First-principles data

At the transition-state theory on RPBE with r2SCAN+rVV10's prefactor level, a single Ag adatom at an A step (with a square microfacet) of Os(0001) (remark: the same calculation in r2SCAN+rVV10 missed its lab check on barriers) shows a k_hop,down per path (T = 25 °C) of 1.7e+10 s⁻¹ and a k_hop,down per path (T = 100 °C) of 4.1e+10 s⁻¹.
According to PBEsol on HSE06 geometries, the complex formed by a F interstitial and a Mo dopant on an In site in c-diindium trioxide (charge 0, spin 1, on the In site with 6 O at a mean 2.19 Å, about C1 symmetry, nucleus: In with 6 O at 2.11 to 2.21 Å, 3.41 Å from the atom with the most spin) (remark: the isotropic part lacks core polarization) has an isotropic hyperfine coupling constant a_iso for ¹¹⁵In of 133 MHz and an axial hyperfine parameter b for indium-115 (with A∥ = a + 2b) of 0.84 MHz.
According to r2SCAN molecular dynamics, the recoil ejection of Si from the surface of bare CoSi2(111), ending in a Si-Co-Si trilayer (kick along the outward normal to the Si atom, which has 3 Si-Si and 3 Si-Co bonds to the surface and is outermost, 1.10 nm² cell at 0 K, one trajectory after a recoil of 6.962 eV) has a height gained by the silicon atom after 7.9 fs of 0.54 angstrom, a height gained by the silicon atom after 16.46 fs of 1.07 angstrom, a height gained by the silicon atom after 24.56 fs of 1.52 angstrom, a height gained by the silicon atom after 36.2 fs of 2.05 angstrom, a height gained by the silicon atom after 50.89 fs of 2.58 angstrom and a height gained by the silicon atom after 66.29 fs of 3.02 angstrom.
At the DFT-LDA level, wurtzite Al0.67Sc0.33N with 4.17% Zn on the cation sublattice and 4.17% O on the anion sublattice (stress-free, one Al30Sc16Zn2N46O2 SQS, most favourable unconstrained ferroelectric reversal path identified in a cell of 48 f.u.) (remark: not checked against measurements) shows an activation barrier for ferroelectric switching of 63.4 meV per formula unit.
At the DFT-LDA level, planar-constrained hexagonal h-GaN with 8.33% of the cations replaced by Mg and 8.33% by Sn (stress-free, Ga40Mg4Sn4N48 SQS supercell, one configuration) (remark: not checked against measurements) shows a relative energy (wurtzite phase = 0) of 397.5 meV per formula unit.
At the r2SCAN+rVV10 level, an isolated slab with 6 metal-atom layers built from bulk P42/nmc ZrO2 in the (101) orientation (orientation given for a 3.6 × 3.6 × 5.2 Å bulk cell, uncapped, neodymium doping in the second cation plane, 2 Nd in place of Zr with 1 oxygen vacancy per 45 Å² cell) (remark: not checked against measurements) shows an effective coordination number averaged over Nd sites of 7.7, an average nearest-neighbor bond length of Nd of 2.396 angstrom, a mean QTAIM charge of Nd of 2.17 e, a shortest interatomic distance d(Nd–Nd) of 3.60 angstrom, a minimum distance r_min from Nd to the O vacancy site of 4.03 angstrom and an average change in host bond vectors far from the dopant sites of 0.04 angstrom.
According to r2SCAN+rVV10, a free-standing (0001) film of 6 cation layers cut from wurtzite (P63mc) AlN (2×2 cell, with 1 × (Cl⁻ added on the positive face and H⁺ added on the negative face) per 33 Å² cell, faces named by its polarization as cut) (remark: not checked against measurements; the film left that phase as it relaxed, and what it became depends on the search; the bare film is only metastable) has a HCl adsorption energy per pair of charges placed on the faces, relative to the clean slab (negative if exothermic) of -9.247 eV.
At the TASK on r2SCAN geometries level, bulk BAs (F-43m) in which O substitutes for 3.12% of the As (N_O = 1.1×10²¹ cm⁻³) (non-SOC calculation, ordered array of charge-neutral dopants, local symmetry C2v, undoped lattice constants from r2SCAN) (remark: not checked against measurements; another form is close in energy, and other methods may prefer it) shows a change in energy with doping of the lowest level split from the top of the valence band, for majority spin of -0.427 eV, a spectral weight, lowest split VBM level (majority spin) of 8 %, a shift of the second-lowest majority-spin VBM-derived level upon doping of -0.268 eV, a share of the valence-band-edge spectral weight in its second-lowest split component (majority spin) of 19 %, a shift on doping of the third level from the bottom of the split valence band edge, spin majority of -0.226 eV and a spectral weight of level 3 (third-lowest in energy) of the split valence band edge, majority spin of 30 %.
At the r²SCAN level, an O atom (bonded to 1 In and 2 Ga at 1.82 to 2.14 Å) in amorphous In-Ga-Zn oxide (In:Ga:Zn = 1:2:1) (defect-free, quenched sample 8) (remark: such values missed their lab check; a learned potential made the glass) shows a ¹⁷O C_Q of 4.53 MHz and an electric-field-gradient (EFG) asymmetry η of 0.52.
According to HSE06 on r2SCAN+rVV10 geometries, SrZrO3 (perovskite, 8 f.u.) with Bi-for-Sr substitution (×2) and Sr vacancy (×1) (most stable configuration found, stress-free, Pm symmetry) (remark: not checked against measurements) has a calculated band gap Eg of 4.8 eV.
According to rev-vdW-DF2//r2SCAN+rVV10, the reaction O(surface) + Cl2(g) → 2 Cl(surface) + 1/2 O2(g) on initially bare α-MoO3(010), after replacing 1.5 O per nm² by 2 Cl each (1.29 nm² cell) (remark: not checked against measurements; a rebuilt layer, which a real surface needn't reach; the slab may be too thin) has a mean ΔE_rxn from zero up to this coverage of 1.03 eV.
At the DD-PBE0 on HSE06 geometries level, Ge on Si's site next to Hf on Si's site in β-Si3N4 in P63/m (charge -1, spin 1/2, about C1 symmetry, nucleus: Si with 4 N at 1.68 to 1.78 Å, 2.89 Å from the atom with the most spin, the lower in isotropic coupling's size of 2 such) (remark: this charge is never the stable one) shows an atomic spin population (Voronoi partitioning) of 0.108 electrons.